{"formula": "Rb7Sc6O12", "sg": "P-62m, no. 189", "case": "non-spin-polarized", "xc": "r2SCAN+rVV10", "volume [Å³/atom]": 19.1}
{"formula": "AgAl23Sn12Te12", "sg": "P1, no. 1", "xc": "HSEsol", "volume [Å³/atom]": 29.2}
{"formula": "Ba2Ru2Cu4P5", "sg": "P4/mmm, no. 123", "xc": "r2SCAN", "volume [Å³/atom]": 18.3}
{"formula": "Ti4Re2O", "sg": "Fd-3m, no. 227", "xc": "r2SCAN", "volume [Å³/atom]": 14.1}